First-principles data

With r2SCAN ΔSCF on r2SCAN+rVV10 geometries, we obtain for a surface Hf atom (bonded to 6 O, and to C of the adsorbate; 1.5 Å below the adsorbate-free surface's top heavy atom) beside intact adsorbed 1,3-dimethylimidazol-2-ylidene on hydroxylated monoclinic HfO2(-111), with 2.3 terminal OH and 2.3 bridging OH per nm² (coverage 0.76 per nm²) (remark: its lab check passed, but had no case like this; less sure for a transition metal in a compound) a Hf 4f7/2 BE shift from the substrate signal of 0.10 eV, an initial-state contribution to the substrate-referenced hafnium 4f7/2 binding-energy shift of 0.07 eV and a final-state contribution to the Hf 4f7/2 core-level shift relative to the substrate peak of 0.03 eV.